Computed values

Rb3Ag2AuCl6 (space group C2/m) by PBEsol -> bulk modulus 10 GPa
HfMoB2 (space group Amm2) by PET-OMAD-S (machine-learned potential) -> bulk modulus 231 GPa
In2SnGeTe4 (space group P2/m) by MACE-MPA-0 (machine-learned potential) -> bulk modulus 40 GPa
AuAlS2 (space group R-3m) by PET-OMat-S+D3(BJ) (machine-learned potential) -> bulk modulus 88 GPa
TaNb3BC3 (space group Cm) by PET-OMat-S (machine-learned potential) -> bulk modulus 271 GPa
HfNb3C4 (space group Pm-3m) by PBEsol -> bulk modulus 306 GPa
Au2In (space group Fd-3m) by PET-OMat-S (machine-learned potential) -> bulk modulus 87 GPa
MgMnSi (space group P4/nmm) by rVV10 (remark: not the ground state) -> bulk modulus 95 GPa